Formula & Space group & System & Method & Remark & Result \\
\hline
NaPrSe2 & R-3m & interstitial B & r²SCAN+rVV10 & 4f moments left out & binding energy of one added B atom -4.02 eV; volume that one added B atom takes up 3.9 Å³; change of the cell's net moment with one B atom added 1 μB \\
ScZr$_3$N$_4$ & Pm$\bar{3}$m, No. 221 & B interstitial (B$_{\mathrm{i}}$) & r2SCAN & with one N atom pushed out of its site, sensitive to the k-mesh & binding energy of one added B atom -3.77 eV \\
Sc$_4$C$_3$ & I$\bar{4}$3d, No. 220 & B interstitial (B$_{\mathrm{i}}$) & r2SCAN & - & binding energy of one added B atom -1.72 eV; volume that one added B atom takes up 15.4 Å³; change of the cell's net moment with one B atom added 1 μB \\
Hf$_2$Al$_4$C$_5$ & R$\bar{3}$m, No. 166 & B interstitial (B$_{\mathrm{i}}$) & PBEsol & - & binding energy of one added B atom 1.02 eV; volume that one added B atom takes up 0.2 Å³; change of the cell's net moment with one B atom added 0.00 μB \\
V$_4$GaC$_3$ & P6$_3$/mmc, No. 194 & B interstitial (B$_{\mathrm{i}}$) & r2SCAN & with one C atom pushed out of its site & binding energy of one added B atom -2.56 eV; volume that one added B atom takes up 7.4 Å³ \\
TiPt$_8$ & I4/mmm, No. 139 & B interstitial (B$_{\mathrm{i}}$) & r2SCAN & - & binding energy of one added B atom 0.05 eV; volume that one added B atom takes up 10.0 Å³; change of the cell's net moment with one B atom added 0.00 μB \\
FeGa$_3$ & P4$_2$/mnm, No. 136 & B interstitial (B$_{\mathrm{i}}$) & r2SCAN & - & binding energy of one added B atom -2.08 eV; volume that one added B atom takes up 8.9 Å³; change of the cell's net moment with one B atom added 1 μB \\
PtAs & P$\bar{3}$m1, No. 164 & B interstitial (B$_{\mathrm{i}}$) & r2SCAN & - & binding energy of one added B atom -0.82 eV; volume that one added B atom takes up 6.8 Å³; change of the cell's net moment with one B atom added 0.00 μB \\
Zr$_4$N$_3$ & C2/m, No. 12 & B interstitial (B$_{\mathrm{i}}$) & r2SCAN & - & binding energy of one added B atom 1.28 eV; volume that one added B atom takes up 5.3 Å³; change of the cell's net moment with one B atom added 0.00 μB \\
Mg$_2$Ag$_5$Sn & Pbam, No. 55 & B interstitial (B$_{\mathrm{i}}$) & r2SCAN & - & binding energy of one added B atom -2.29 eV; volume that one added B atom takes up 13.0 Å³; change of the cell's net moment with one B atom added 0.00 μB \\
Ti2In2N & R-3m & interstitial B & r2SCAN & - & binding energy of one added B atom -1.60 eV; volume that one added B atom takes up 2.7 Å³; change of the cell's net moment with one B atom added 0.00 μB \\
MgSi$_{23}$ & Pm$\bar{3}$n, No. 223 & B interstitial (B$_{\mathrm{i}}$) & r2SCAN & with one Si atom pushed out of its site, with the framework broken & binding energy of one added B atom -2.01 eV \\
ThMg$_{15}$ & P$\bar{6}$m2, No. 187 & B interstitial (B$_{\mathrm{i}}$) & r2SCAN & - & binding energy of one added B atom -0.81 eV; volume that one added B atom takes up 11.0 Å³; change of the cell's net moment with one B atom added 0.00 μB \\
Ba$_2$CaO$_3$ & P$\bar{3}$m1, No. 164 & B interstitial (B$_{\mathrm{i}}$) & r2SCAN & may include the filling of a band & binding energy of one added B atom -1.61 eV \\
Ti$_2$SiC MAX phase & - & B interstitial (B$_{\mathrm{i}}$) & r2SCAN & sensitive to the k-mesh & binding energy of one added B atom -0.27 eV \\
Zr$_4$N & Cmce, No. 64 & B interstitial (B$_{\mathrm{i}}$) & r2SCAN & - & binding energy of one added B atom 0.76 eV; volume that one added B atom takes up 7.4 Å³; change of the cell's net moment with one B atom added 0.00 μB \\
Ni$_4$GaGe & Pmc2$_1$, No. 26 & B interstitial (B$_{\mathrm{i}}$) & r2SCAN & - & binding energy of one added B atom -1.23 eV; volume that one added B atom takes up 9.4 Å³; change of the cell's net moment with one B atom added 0.00 μB \\
BiIn$_4$Te$_3$ & I4/mmm, No. 139 & B interstitial (B$_{\mathrm{i}}$) & r²SCAN+rVV10 & - & binding energy of one added B atom -2.65 eV; volume that one added B atom takes up 23.5 Å³; change of the cell's net moment with one B atom added 0.00 μB \\
Fe$_5$Al & C2/m, No. 12 & B interstitial (B$_{\mathrm{i}}$) & r2SCAN & - & binding energy of one added B atom -0.61 eV; volume that one added B atom takes up 7.7 Å³; change of the cell's net moment with one B atom added -0.90 μB \\
Y$_3$IrO & Cmcm, No. 63 & B interstitial (B$_{\mathrm{i}}$) & r2SCAN & - & binding energy of one added B atom -0.04 eV; volume that one added B atom takes up 10.4 Å³; change of the cell's net moment with one B atom added 0.00 μB \\
HfNb$_5$C$_4$ & C2/m, No. 12 & B interstitial (B$_{\mathrm{i}}$) & r2SCAN & - & binding energy of one added B atom 1.66 eV; volume that one added B atom takes up 5.1 Å³; change of the cell's net moment with one B atom added 0.00 μB \\
ZnHfN$_2$ & P3m1, No. 156 & B interstitial (B$_{\mathrm{i}}$) & r2SCAN & may include the filling of a band & binding energy of one added B atom -3.74 eV \\
Sc$_4$As$_3$Te & Cmmm, No. 65 & B interstitial (B$_{\mathrm{i}}$) & r2SCAN & - & binding energy of one added B atom -2.48 eV; volume that one added B atom takes up 9.5 Å³; change of the cell's net moment with one B atom added 0.00 μB \\
Sc$_{11}$Ge$_{10}$ & I4/mmm, No. 139 & B interstitial (B$_{\mathrm{i}}$) & r2SCAN & - & binding energy of one added B atom -0.66 eV; volume that one added B atom takes up 8.1 Å³; change of the cell's net moment with one B atom added 0.00 μB \\